Formula, Symmetry, Method, Result
Ca3USc2P6, C2/m, DFT (r2SCAN), field gradient Vzz (U) 4.87 ×10²¹ V/m²; field gradient's asymmetry (U) 0.30; field gradient Vzz (Sc) 0.48 ×10²¹ V/m²; field gradient's asymmetry (Sc) 0.02; quadrupole coupling size (Sc) 2.55 MHz; highest NQR line (Sc) 0.547 MHz
Rb4Ru2OCl10, I4/mmm, r2SCAN+rVV10, electron mass (in the ab plane) 37 m_e; electron mass (along c) 20 m_e